First-principles data

Task: estimate the r2SCAN result for the arsenic dangling bond (backed by two gallium atoms and one indium atom) with added chlorine near the interface of In0.5Ga0.5As(110) with Al2O3 (1.0 Å into the In0.5Ga0.5As from interface 2, the lower (110) face of In0.5Ga0.5As against Al2O3) (remark: one site in one model; the site was built around H, so may be tight; a lower structure may be missing; the passivant also bonds to other atoms; a nearby site is lower; a lower state of another sort isn't counted; not checked against measurements).
Answer: energy cost of removing the bound Cl as a free atom with the Fermi energy at the valence band edge Ev of In0.5Ga0.5As 1.21 eV, Eb vs. free Cl atom (EF = Ev + Eg/2 in In0.5Ga0.5As, > 0 if bound) 1.11 eV and Cl binding energy relative to the gas-phase atom (positive when bound, electron chemical potential at the In0.5Ga0.5As CBM) 1.02 eV

Q: What does HSE06 give for oxygen-vacancy–chlorine complex near the interface of an amorphous Al2O3 film on amorphous SiO2 (0.6 Å into the amorphous Al2O3 from interface 1) (remark: one site in one model; includes a wider rearrangement of the stack; its depth differs with its charge; not checked against measurements)?
A: The Eb(Cl) at constant q = 0 (vs. free Cl atom, Eb > 0 means bound) is 1.42 eV and the Eb(Cl) at EF = EC of a-Al2O3 (vs. free Cl atom, Eb > 0 means bound) is 3.62 eV.